r2SCAN+rVV10 predicts that cadmium tin zinc oxide (Cd2Sn3ZnO6) (#99) has a mean electron effective mass of 0.35 electron masses. DFT (PBEsol) gives Au2CuPO4 (#1) (using the Au2CuAsO4 cell parameters) a mean electron effective mass of 0.99 electron masses. r2SCAN+D4 gives C5H10N2Te2 (#15) a mean electron effective mass of 4.62 electron masses. PBEsol+D3(BJ) predicts that zinc-blende BeS (F-43m) (+1% biaxial strain in the (001) plane) has a mean electron effective mass of 0.36 electron masses. TPSS gives YNbO4 (P-4m2) (remark: doubtful) a mean electron effective mass of 0.64 electron masses. When unstrained In2O3 (cubic, Ia-3) is measured, the electron mass is 0.3 m_e. r2SCAN meta-GGA predicts that indium oxide (In2O3) (#36) (-1.5% (001) biaxial strain) has a mean electron effective mass of 0.30 electron masses. DFT (PBEsol) predicts that CN (Pnnm) (at 4 GPa) (remark: doubtful: the k-points may have missed a band edge, or a crossing of bands) has a mean electron effective mass of 0.98 electron masses. r2SCAN meta-GGA predicts that TiSn3S7Se (#160) ([0001] axis strained uniaxially by +1%) has a mean electron effective mass of 0.57 electron masses. rev-vdW-DF2 predicts that hafnium ruthenium iodide (HfRuI6) (#162) has a mean electron effective mass of 0.99 electron masses. DFT-LDA predicts that indium aluminum antimonide (InAl5Sb6) (#6) (+0.5% (001) biaxial strain) (remark: doubtful: the result may have an error that comes from the set-up or the analysis) has a mean electron effective mass of 0.15 electron masses. DFT-LDA gives zirconium tin sulfide (ZrSn2S6) (#148) (remark: doubtful: the gap is so narrow that the bands may be inverted) a mean electron effective mass of 0.48 electron masses. TM gives Lu2Si2O7 (C2/m) (at 1.5 GPa) a mean electron effective mass of 0.47 electron masses. HSE06 hybrid DFT gives Al3B3P4As2 (#156) a mean electron effective mass of 0.37 electron masses. Experiment gives unstrained ZnTe (cubic (Td), F-43m) an electron mass of 0.12 m_e (single crystal). HSE06 hybrid DFT predicts that zinc telluride (ZnTe) (#216) (+2.4% [110]/[001] shear strain) has a mean electron effective mass of 0.11 electron masses. vdW-DF3-opt1 gives RbK3I4 (Cmmm) a mean electron effective mass of 0.31 electron masses. r2SCAN meta-GGA gives Rb3KCu2Sb2 (Pm) (-3.6% uniaxial strain along [100]) a mean electron effective mass of 0.48 electron masses.